Computed values

| crystal | space group | functional | electronic density of states near the Fermi level (within about 0.2 eV) [states/eV per atom] | average Fermi velocity [10⁵ m/s] | polycrystalline shear modulus in the Voigt-Reuss-Hill approximation [GPa] | isotropic Young's modulus in the Voigt–Reuss–Hill (VRH) scheme [GPa] | second-order elastic constant C11 [GPa] | second-order elastic constant C12 [GPa] |
|---|---|---|---|---|---|---|---|---|
| rhombohedral Sc2SbSe | R-3m | GGA-PBEsol | 0.480 | 4.854 | 46.14 | 116.0 | 133.6 | 39.32 |